DFT results

Compound & Space group & Case & Theory & Remark & Result \\
\hline
ordered Hf0.5Zr0.5O2 & P-1 & Si_Zr center, ordered phase of the alloy & DD-RSH-CAM & the carriers may be the host's own; a charge may not be stable & charge-state transition level (+4/+2) referenced to the VBM 1.26 eV; charge-state transition level (+4/+2) under the CBM 5.26 eV; charge-state transition level (+2/0) referenced to the VBM 2.00 eV; charge-state transition level (+2/0) under the CBM 4.52 eV \\
monoclinic β-Ga2O3 (C2/m) with 4.17% of the Ga atoms replaced by La (1.6×10²¹ cm⁻³) & - & neutral impurity under periodic boundary conditions, site surrounded by 6 O, site-symmetry group m (Cs), cell held at the undoped r2SCAN lattice, without spin-orbit coupling & TASK on r2SCAN geometries & not checked against measurements & calculated host Eg without dopants 4.058 eV \\
Sn_Se defect in a free-standing 1T-SnSe2 monolayer & - & - & dielectric-dependent range-separated hybrid r2SCAN & the same atoms are lower as another defect; such values missed their lab check & charge-state transition level (+2/+1) referenced to the VBM 0.63 eV; charge-state transition level (+2/+1) under the CBM 1.74 eV; (+2/+1) transition level referenced to vacuum -6.42 eV \\
SiGe (F-43m) with Bi on 3.12% of the Si sites (7.3×10²⁰ cm⁻³) & - & ordered alloy, periodic array of neutral dopants, at the undoped r2SCAN lattice, no spin-orbit coupling & TASK on r2SCAN geometries & the same calculation in HSE06 missed its lab check & calculated change in Eg with doping (host-like valence edge to host-like conduction edge) -0.086 eV \\